- HCl-adsorbed a-HfO2 (15.1 HCl/nm², initially bare surface), A = 1.20 nm² per surface cell: r²SCAN+rVV10 (remark: a rebuilt layer, which a real surface needn't reach; one patch of a glass that a learned potential made) mean Bader charge before the modification (lifted surface O bonded to 1 H of the added atoms) -1.36 e, mean Bader charge after the modification (lifted surface O bonded to 1 H of the added atoms) -1.29 e, mean length of the intact back bonds to Hf before the modification (lifted surface O bonded to 1 H of the added atoms) 2.258 Å, mean length of the intact back bonds to Hf after the modification (lifted surface O bonded to 1 H of the added atoms) 2.063 Å